Cu2SrO4 (I41/a, no. 88) was studied in r2SCAN (remark: doubtful), where its hole mass (harmonic mean over directions) equals 8.973 m_e.

CuAlTe2 (Ama2) was studied in r2SCAN (remark: doubtful: the gap is so narrow that the bands may be inverted), where its hole mass (harmonic mean over directions) equals 0.297 m_e.